Calculations on a neutral native Rh interstitial (Rh_i) in SrRh2P2 (strontium rhodium phosphide) in No. 154 (relative to the pure elements, supercell of 30 atoms) with DFT (LDA) (remark: doubtful: it includes the strain energy of another functional's geometry) yield a formation energy E_f of 1.00 eV.
Calculations on a neutral Ga-on-In antisite (Ga_In) in InGaTe3 (indium gallium telluride) in No. 1 (relative to the pure elements, supercell of 30 atoms) with PET-MAD-S 1.6+D3(BJ) (machine-learned potential) yield a formation energy E_f of 0.12 eV.
Calculations on a neutral Pb vacancy (V_Pb) (site 1 of 4) in Pb7SnS8 (lead tin sulfide) in No. 123 (relative to the pure elements, supercell of 32 atoms) with MACE-MPA-0 (machine-learned potential) yield a formation energy E_f of 1.65 eV.
With DFT-PBEsol, we obtain for a neutral native vanadium interstitial in vanadium(III) fluoride in No. 221 (32-atom host supercell, F-rich regime) a formation energy E_f of 14.74 eV.
With DFT-PBEsol, we obtain for a neutral Al vacancy (V_Al) in intermetallic TaCu2Al in No. 99 (relative to the pure elements, supercell of 32 atoms) a formation energy E_f of 2.85 eV.
With rMS-RPBEl, we obtain for a neutral Cd vacancy (site 2 of 2) in MgCd2Zn3Se6 in P3m1 (36-atom cell, from the pure elements) (remark: doubtful: it includes the strain energy of another functional's geometry) a formation energy E_f of 3.00 eV.
Calculations on a neutral Pt-on-In antisite (Pt_In) in intermetallic Pt6AgIn in No. 123 (relative to the pure elements, supercell of 32 atoms) with DFT-r2SCAN yield a formation energy E_f of 1.58 eV.
With PET-OMat-S (machine-learned potential), we obtain for a neutral S vacancy (V_S) in zirconium carbosulfide MAX phase (relative to the pure elements, supercell of 32 atoms) a formation energy E_f of 3.90 eV.
With vdW-DF-C09, we obtain for a neutral Au vacancy (V_Au) in intermetallic AuAg in No. 164 (36-atom host supercell, Au-rich regime) (remark: doubtful: it includes the strain energy of another functional's geometry) a formation energy E_f of 1.26 eV.
Calculations on a neutral Cu-on-Sn antisite (Cu_Sn) (next to 12 Cu, 1 Sc and 3 Sn) in intermetallic ScCu8Sn3 in No. 156 (relative to the pure elements, supercell of 36 atoms) with DFT-HSE06 (remark: doubtful: it includes the strain energy of another functional's geometry) yield a formation energy E_f of -0.50 eV.
Calculations on a neutral interstitial O atom (O_i) in intermetallic Co2Pt2Ni3 in No. 12 (relative to the pure elements, supercell of 28 atoms) with DFT-r2SCAN yield a formation energy E_f of 1.01 eV.
Calculations on a neutral Li interstitial in SnSi11 in C222 (48-atom cell, Si-rich) with DFT-HSE06 (remark: doubtful: it includes the strain energy of another functional's geometry) yield a formation energy E_f of 0.37 eV.
With rev-vdW-DF2, we obtain for a neutral Te vacancy (site 1 of 2) in Hf3SSe3Te2 in P3m1 (36-atom cell, from the pure elements) (remark: doubtful: it includes the strain energy of another functional's geometry) a formation energy E_f of 3.27 eV.
Calculations on a neutral interstitial H atom (H_i) in intermetallic WPt6Ni in No. 123 (relative to the pure elements, supercell of 32 atoms) with DFT-r2SCAN yield a formation energy E_f of 0.53 eV.
Calculations on a neutral Zn-on-Zr antisite (Zn_Zr) in intermetallic HfZrZn4 in No. 216 (relative to the pure elements, supercell of 24 atoms) with DFT-PBEsol yield a formation energy E_f of 0.63 eV.
Calculations on a neutral Ga vacancy (V_Ga) (6-fold site) in In3Ga3S8 (indium gallium sulfide) in No. 44 (relative to the pure elements, supercell of 28 atoms) with DFT-r2SCAN yield a formation energy E_f of -0.45 eV.
With DFT-HSE06, we obtain for a neutral S vacancy (V_S) (site 1 of 2) in Zn4S3Te in No. 38 (relative to the pure elements, supercell of 32 atoms) a formation energy E_f of 3.35 eV.
Calculations on a neutral Ga vacancy (V_Ga) (site 5 of 6) in InGa6Sb7 (indium gallium antimonide) in No. 1 (relative to the pure elements, supercell of 28 atoms) with PET-OMAD-S+D3(BJ) (machine-learned potential) yield a formation energy E_f of 1.86 eV.
Calculations on a neutral native Si interstitial (Si_i) in Y3Ag2Si4 (yttrium silver silicide) in No. 12 (relative to the pure elements, supercell of 27 atoms) with DFT-PBEsol yield a formation energy E_f of 1.26 eV.
Calculations on a neutral Al-on-P antisite (Al_P) in In2Al2PAs3 in No. 38 (relative to the pure elements, supercell of 32 atoms) with DFT-PBEsol yield a formation energy E_f of 2.91 eV.
With PET-OMat-S (machine-learned potential), we obtain for a neutral native Al interstitial (Al_i) in Al8PAs5Sb2 in No. 6 (relative to the pure elements, supercell of 48 atoms) a formation energy E_f of 2.35 eV.
With MACE-MPA-0 (machine-learned potential), we obtain for a neutral Cr vacancy (V_Cr) in CrTi2ZrN4 (chromium titanium zirconium nitride) in No. 139 (relative to the pure elements, supercell of 32 atoms) a formation energy E_f of 0.28 eV.
Calculations on a neutral Hf vacancy (V_Hf) in HfTiMo2N4 (hafnium titanium molybdenum nitride) in No. 12 (relative to the pure elements, supercell of 32 atoms) with DFT-r2SCAN yield a formation energy E_f of 2.56 eV.
With r²SCAN+SOC, we obtain for a neutral Sn vacancy (V_Sn) in intermetallic Sr3Ir4Sn4 in No. 121 (relative to the pure elements, supercell of 33 atoms) (remark: doubtful: it includes the strain energy of another functional's geometry) a formation energy E_f of 2.96 eV.
Calculations on a neutral As-on-Ga antisite (As_Ga) (site 2 of 5) in InGa5As4Sb2 in No. 156 (relative to the pure elements, supercell of 36 atoms) with SCAN (remark: doubtful: it includes the strain energy of another functional's geometry) yield a formation energy E_f of 1.65 eV.
Calculations on a neutral Pd vacancy (V_Pd) (14-fold site) in intermetallic Sc2Pd3Sn2 in No. 160 (relative to the pure elements, supercell of 28 atoms) with DFT-PBEsol yield a formation energy E_f of 1.00 eV.
Calculations on a neutral Sb vacancy (V_Sb) (8-fold site) in Au7Sb3 (gold antimonide) in No. 2 (30-atom host supercell, Au-rich regime) with DFT-PBEsol yield a formation energy E_f of 1.21 eV.
Calculations on a neutral Cd vacancy (site 2 of 2) in CdSbO3 in R3 (30-atom cell, from the pure elements) with DFT-PBEsol yield a formation energy E_f of 1.22 eV.
Calculations on a neutral Ti-on-Zr antisite (Ti_Zr) (site 1 of 2) in MgZrTiO5 (magnesium zirconium titanium oxide) in No. 8 (relative to the pure elements, supercell of 48 atoms) with DFT-HSE06 yield a formation energy E_f of 0.70 eV.
With BEEF-vdW, we obtain for a neutral Sc vacancy (V_Sc) (next to 1 Co, 4 Pd, 6 Sc and 3 Zn) in intermetallic Sc4CoPd2Zn in No. 166 (relative to the pure elements, supercell of 32 atoms) (remark: doubtful: it includes the strain energy of another functional's geometry) a formation energy E_f of 2.05 eV.
Calculations on a neutral native Y interstitial (Y_i) in NaCl-type yttrium monophosphide (32-atom host supercell, Y-rich regime) with MS1 (remark: doubtful: it includes the strain energy of another functional's geometry) yield a formation energy E_f of 4.36 eV.
Calculations on a neutral Ta vacancy in HfTaSe4 in P-3m1 (36-atom cell, from the pure elements) with DFT (LDA) (remark: doubtful: it includes the strain energy of another functional's geometry) yield a formation energy E_f of 3.27 eV.